Within HSE06, Y at the Hf position in HfO2 (hafnium dioxide) (Pca2_1) (total magnetization (μB): 2 for q = +1, 1 for q = 0) (remark: the same atoms are lower as another defect; such energies were too low in their lab check) is found to have a vertical emission energy for radiative capture of an electron by the defect in charge state +1 of 4.24 eV and a Franck-Condon photoionization energy for hole release from charge +1 of 1.85 eV.